| compound | system | theory | remark | result |
|---|---|---|---|---|
| complexation reaction [TaF₃(OH)₂(H₂O)] + HF ⇌ [TaF₄(OH)(H₂O)] + H₂O in aqueous medium | - | ωB97M-V/SMD//B3LYP-D4 with no outer waters | not checked against measurements, and ωB97M-V/SMD's mean absolute error on binding constants is 8.1 log units | log Keq at 25 °C 8.5; ΔG°_rxn(25 °C) -48.5 kJ/mol |
| the aqueous equilibrium [AsO2(OH)2]⁻ + C4H6O6 ⇌ [As(C4H3O6)(OH)3]⁻ + H2O | ligand, in any protonation state: L-tartrate | PBE0-D3(BJ)/SMD//B3LYP-D4 with 12 explicit outer waters | not checked against measurements, and ωB97M-V/SMD's mean absolute error on binding constants is 1.8 log units | log Keq at 25 °C -3.3 |
| addition of neutral HF to [SiF₃(OH)(H₂O)] yielding [SiF₄(H₂O)₂] in aqueous medium | - | r2SCAN-D4/SMD//B3LYP-D4 with no outer waters | not checked against measurements, and ωB97M-V/SMD's mean absolute error on binding constants is 8.1 log units | log Keq at 25 °C 5.6 |
| reaction [WO₂(OH)₂(H₂O)₂] + C₆H₅NO₂ ⇌ [WO₂(C₆H₄NO₂)(OH)(H₂O)] + 2 H₂O in aqueous solution | ligand, in any protonation state: picolinate | ωB97M-V/SMD//B3LYP-D4 with no outer waters | not checked against measurements, and ωB97M-V/SMD's mean absolute error on binding constants is 8.1 log units | log Keq at 25 °C 6.2; ΔG°_rxn(25 °C) -35.2 kJ/mol |
| the aqueous equilibrium [Zr(OH)4(H2O)2] + C2H5NO2 ⇌ [Zr(C2H4NO2)(OH)3(H2O)] + 2 H2O | ligand, in any protonation state: glycinate | r2SCAN-D4/SMD//B3LYP-D4 with no outer waters | not checked against measurements, and ωB97M-V/SMD's mean absolute error on binding constants is 8.1 log units | log Keq at 25 °C 5.8 |
| aqueous equilibrium [Si(C6H4O2)(OH)3]⁻ + C6H6O2 ⇌ [Si(C6H4O2)2(OH)]⁻ + 2 H2O | ligand, in any protonation state: catecholate | ωB97M-V/SMD//B3LYP-D4 with 12 explicit outer waters | not checked against measurements, and ωB97M-V/SMD's mean absolute error on binding constants is 1.8 log units | log Keq at 25 °C 2.9; ΔG°_rxn(25 °C) -16.5 kJ/mol |
| complexation reaction [TaF₂(OH)₃(H₂O)] + HF ⇌ [TaF₃(OH)₂(H₂O)] + H₂O in aqueous medium | - | ωB97M-V/C-PCM//B3LYP-D4 with no outer waters | not checked against measurements, and ωB97M-V/SMD's mean absolute error on binding constants is 8.1 log units | log Keq at 25 °C 5.3 |
| aqueous equilibrium [NbO(OH)4(H2O)]⁻ + C2H5NO2 ⇌ [NbO(C2H4NO2)(OH)3]⁻ + 2 H2O | ligand, in any protonation state: glycinate | PBE0-D3(BJ)/SMD//B3LYP-D4 with no outer waters | not checked against measurements, and ωB97M-V/SMD's mean absolute error on binding constants is 8.1 log units | log Keq at 25 °C 6.2 |
| the aqueous equilibrium [WO2(OH)2(H2O)2] + C9H7NO ⇌ [WO2(C9H6NO)(OH)(H2O)] + 2 H2O | ligand, in any protonation state: 8-hydroxyquinolinate | LC-ωPBE-D3(BJ)/SMD//B3LYP-D4 with no outer waters | not checked against measurements, and ωB97M-V/SMD's mean absolute error on binding constants is 8.1 log units | log Keq at 25 °C 8.8 |
| the aqueous equilibrium [Hf(OH)6]²⁻ + H2O2 ⇌ [Hf(O2)(OH)4(H2O)]²⁻ + H2O | ligand, in any protonation state: peroxide | ωB97M-V/SMD//B3LYP-D4 with no outer waters | not checked against measurements, and ωB97M-V/SMD's mean absolute error on binding constants is 8.1 log units | log Keq at 25 °C 2.8; ΔG°_rxn(25 °C) -16.2 kJ/mol |
| reaction [WO₂(OH)₂(H₂O)₂] + C₃H₆O₃ ⇌ [WO(C₃H₄O₃)(OH)₂(H₂O)] + 2 H₂O in aqueous solution | ligand, in any protonation state: L-lactate | ωB97M-V/SMD//B3LYP-D4 with 12 explicit outer waters | not checked against measurements, and ωB97M-V/SMD's mean absolute error on binding constants is 1.8 log units | log Keq at 25 °C 2.5; ΔG°_rxn(25 °C) -14.1 kJ/mol |
| aqueous equilibrium [VO2F2]⁻ + HF + H2O ⇌ [VOF3(OH)(H2O)]⁻ | - | ωB97M-V/SMD//B3LYP-D4 with 12 explicit outer waters | not checked against measurements, and ωB97M-V/SMD's mean absolute error on binding constants is 1.8 log units | log Keq at 25 °C 0.7; ΔG°_rxn(25 °C) -3.8 kJ/mol |
| equilibrium in water between reactants [CrO₃(OH)]⁻ + H₂O₂ and products [CrO₂(O₂)(OH)]⁻ + H₂O | ligand, in any protonation state: peroxide | ωB97M-V/C-PCM//B3LYP-D4 with no outer waters | not checked against measurements, and ωB97M-V/SMD's mean absolute error on binding constants is 8.1 log units | log Keq at 25 °C 2.9 |
| complexation reaction [TaO(OH)₃(H₂O)₂] + NH₂OH ⇌ [Ta(NH₂O)(OH)₄(H₂O)] + H₂O in aqueous medium | ligand, in any protonation state: hydroxylamine | ωB97M-V/SMD//B3LYP-D4 with 12 explicit outer waters | not checked against measurements, and ωB97M-V/SMD's mean absolute error on binding constants is 1.8 log units | log Keq at 25 °C 4.8; ΔG°_rxn(25 °C) -27.1 kJ/mol |
| aqueous complexation reaction [Ge(OH)₆]²⁻ + C₃H₄O₄ = [Ge(C₃H₂O₄)(OH)₄]²⁻ + 2 H₂O | ligand, in any protonation state: malonate | r2SCAN-D4/SMD//B3LYP-D4 with no outer waters | not checked against measurements, and ωB97M-V/SMD's mean absolute error on binding constants is 8.1 log units | log Keq at 25 °C 20.6 |
| reaction [WO₂(OH)₂(H₂O)₂] + C₂H₆O₂ ⇌ [WO₂(C₂H₅O₂)(OH)(H₂O)] + 2 H₂O in aqueous solution | ligand, in any protonation state: ethylene glycol | ωB97M-V/SMD//B3LYP-D4 with no outer waters | not checked against measurements, and ωB97M-V/SMD's mean absolute error on binding constants is 8.1 log units | log Keq at 25 °C 3.2; ΔG°_rxn(25 °C) -18.1 kJ/mol |
| reaction [MoO₄]²⁻ + C₂H₅NO₂ ⇌ [MoO₃(C₂H₃NO₂)]²⁻ + H₂O in aqueous solution | ligand, in any protonation state: acetohydroxamate | ωB97M-V/C-PCM//B3LYP-D4 with no outer waters | not checked against measurements, and ωB97M-V/SMD's mean absolute error on binding constants is 8.1 log units | log Keq at 25 °C 1.8 |
| the aqueous equilibrium [MoO3F2(H2O)]²⁻ + HF ⇌ [MoO2F3(OH)]²⁻ + H2O | - | DLPNO-CCSD(T)/CBS//B3LYP-D4 plus ωB97M-V/SMD solvation with no outer waters | not checked against measurements, and ωB97M-V/SMD's mean absolute error on binding constants is 8.1 log units | log Keq at 25 °C 6.5 |
| reaction [WO₂(HPO₄)(OH)₂(H₂O)]²⁻ + H₃PO₄ ⇌ [WO₂(HPO₄)(H₂PO₄)(OH)(H₂O)]²⁻ + H₂O in aqueous solution | ligand, in any protonation state: phosphate | PBE0-D3(BJ)/SMD//B3LYP-D4 with 12 explicit outer waters | not checked against measurements, and ωB97M-V/SMD's mean absolute error on binding constants is 1.8 log units | log Keq at 25 °C 2.8 |
| the aqueous equilibrium [MoO3(OH)]⁻ + HF ⇌ [MoO3F(H2O)]⁻ | - | PBE0-D3(BJ)/SMD//B3LYP-D4 with no outer waters | not checked against measurements, and ωB97M-V/SMD's mean absolute error on binding constants is 8.1 log units | log Keq at 25 °C 2.2 |
| the aqueous equilibrium [NbO(OH)4(H2O)]⁻ + C3H4O4 ⇌ [NbO(C3H2O4)(OH)2(H2O)]⁻ + 2 H2O | ligand, in any protonation state: malonate | ωB97M-V/C-PCM//B3LYP-D4 with no outer waters | not checked against measurements, and ωB97M-V/SMD's mean absolute error on binding constants is 8.1 log units | log Keq at 25 °C 13.6 |
| complexation of [NbOCl(OH)₂(H₂O)₂] by Cl⁻ in water that consumes H⁺ and yields [NbOCl₂(OH)(H₂O)₂] plus H₂O | - | ωB97M-V/C-PCM//B3LYP-D4 with no outer waters and a literature proton hydration energy | not checked against measurements, and ωB97M-V/SMD's mean absolute error on binding constants is 8.1 log units | log Keq at 25 °C -0.4 |
| complexation reaction [TaO(OH)₃(H₂O)₂] + H₄SiO₄ ⇌ [Ta(H₃SiO₄)(OH)₄(H₂O)] + H₂O in aqueous medium | ligand, in any protonation state: silicate | PBE0-D3(BJ)/SMD//B3LYP-D4 with no outer waters | not checked against measurements, and ωB97M-V/SMD's mean absolute error on binding constants is 8.1 log units | log Keq at 25 °C 5.0 |
| reaction [HfF(OH)₅]²⁻ + HF ⇌ [HfF₂(OH)₄]²⁻ + H₂O in aqueous solution | - | DLPNO-CCSD(T)/CBS//B3LYP-D4 plus ωB97M-V/SMD solvation with no outer waters | not checked against measurements, and ωB97M-V/SMD's mean absolute error on binding constants is 8.1 log units | log Keq at 25 °C 13.2 |
| the aqueous equilibrium [Zr(OH)4(H2O)2] + C2F3O2⁻ + H⁺ ⇌ [Zr(C2F3O2)(OH)3(H2O)2] + H2O | ligand, in any protonation state: trifluoroacetate | ωB97M-V/SMD//B3LYP-D4 with 12 explicit outer waters plus a DLPNO-CCSD(T) correction found without them | not checked against measurements, and ωB97M-V/SMD's mean absolute error on binding constants is 1.8 log units | log Keq at 25 °C 7.7 |
| complexation of [TaO(OH)₃(H₂O)₂] by Br⁻ in water that consumes H⁺ and yields [TaBr(OH)₄(H₂O)] plus H₂O | - | ωB97M-V/SMD//B3LYP-D4 with no outer waters and a literature proton hydration energy | not checked against measurements, and ωB97M-V/SMD's mean absolute error on binding constants is 8.1 log units | log Keq at 25 °C 3.5; ΔG°_rxn(25 °C) -20.0 kJ/mol |
| the aqueous equilibrium [TaO(OH)4(H2O)]⁻ + HF ⇌ [TaF(OH)5]⁻ + H2O | - | PBE0-D3(BJ)/SMD//B3LYP-D4 with 12 explicit outer waters | not checked against measurements, and ωB97M-V/SMD's mean absolute error on binding constants is 1.8 log units | log Keq at 25 °C 6.2 |
| equilibrium in water between reactants [MoOF₄(H₂O)]⁻ + HF and products [MoF₅(OH)]⁻ + H₂O | - | ωB97M-V/SMD//B3LYP-D4 with no outer waters | not checked against measurements, and ωB97M-V/SMD's mean absolute error on binding constants is 8.1 log units | log Keq at 25 °C -9.6; ΔG°_rxn(25 °C) 54.6 kJ/mol |
| reaction [TiO(OH)₄]²⁻ + H₃PO₄ ⇌ [Ti(PO₄)(OH)₃(H₂O)]²⁻ + H₂O in aqueous solution | ligand, in any protonation state: phosphate | LC-ωPBE-D3(BJ)/SMD//B3LYP-D4 with no outer waters | not checked against measurements, and ωB97M-V/SMD's mean absolute error on binding constants is 8.1 log units | log Keq at 25 °C 22.1 |
| reaction [MoO₄]²⁻ + C₂H₅NO₂ ⇌ [MoO₃(C₂H₄NO₂)(OH)]²⁻ in aqueous solution | ligand, in any protonation state: glycinate | r2SCAN-D4/SMD//B3LYP-D4 with no outer waters | not checked against measurements, and ωB97M-V/SMD's mean absolute error on binding constants is 8.1 log units | log Keq at 25 °C -3.4 |
| complexation reaction [Zr(OH)₄(H₂O)₂] + C₃H₄O₄ ⇌ [Zr(C₃H₂O₄)(OH)₂(H₂O)₃] + H₂O in aqueous medium | ligand, in any protonation state: malonate | r2SCAN-D4/SMD//B3LYP-D4 with no outer waters | not checked against measurements, and ωB97M-V/SMD's mean absolute error on binding constants is 8.1 log units | log Keq at 25 °C 9.2 |
| reaction [SnF(OH)₅]²⁻ + HF ⇌ [SnF₂(OH)₄]²⁻ + H₂O in aqueous solution | - | ωB97M-V/SMD//B3LYP-D4 with 12 explicit outer waters | not checked against measurements, and ωB97M-V/SMD's mean absolute error on binding constants is 1.8 log units | log Keq at 25 °C 6.8; ΔG°_rxn(25 °C) -38.6 kJ/mol |